We ran r2SCAN+rVV10 on the ligand transfer O* + CF4 → O-CF3* + F*, which hands F to a top Si atom (originally bonded to 4 O) on amorphous SiO2 with 1.4 free OH per nm² (1.45 nm² cell) (remark: one patch of a glass that a learned potential made; the site is in a strained three-membered ring; the surface is metastable, as it has a lower form) and found that its F-Si separation at the saddle point (bond formed in the reaction) is 1.76 Å, its C-O separation at the saddle point (bond formed in the reaction) is 2.19 Å, its r(C-F) at the TS, bond broken is 2.06 Å and its lower limit of the imaginary vibrational frequency at the transition state is 305 1/cm.